DFT results

We ran rev-vdW-DF2 on Ir(111) with adsorbed CH₂CF₂ and found that its shortest adsorbate-to-substrate C–Ir bond distance is 2.10 angstrom, its carbon–hydrogen bond length in the adsorbate is 1.10 angstrom, its C–C bond length in the adsorbate is 1.51 angstrom and its carbon–fluorine bond length in the adsorbate is 1.38 angstrom.